DFT results

Crystal	Method	Remark	log10 of the forward rate constant in s⁻¹ at 200 °C	log10 of the forward rate constant in s⁻¹ at 300 °C	log10 of the forward rate constant in s⁻¹ at 400 °C	log10(k<sub>rev</sub>/s⁻¹) at 300 °C, per site at unit coverages
Ru(CH<sub>2</sub>CHCH)* → Ru* + CH<sub>2</sub>CHCH* on the Ru(0001) surface	harmonic transition-state theory on optB88-vdW//rev-vdW-DF2	the same calculation in rev-vdW-DF2 missed its lab check on barriers	10.0	10.6	10.9	9.7
dissociation of adsorbed SiHF<sub>2</sub> into adsorbed SiHF and F on Mo(110)	harmonic transition-state theory on r2SCAN+rVV10//rev-vdW-DF2	the same calculation in rev-vdW-DF2 missed its lab check on barriers	7.4	8.3	9.0	6.0